Calculated properties

GGA-PBEsol run on cesium technetium telluride (CsTc₃Te₃) [P6₃/m, #176] finished: cell volume per atom = 27.7 Å3/atom